Computed values

PtCoSi₄ (R3̄m); PET-OMat-S (machine-learned potential); Hill-averaged shear modulus G_H: 47.49 GPa; VRH Young's modulus: 129.9 GPa; C11: 233.0 GPa; C12: 124.8 GPa; C13: 134.1 GPa; C33: 217.9 GPa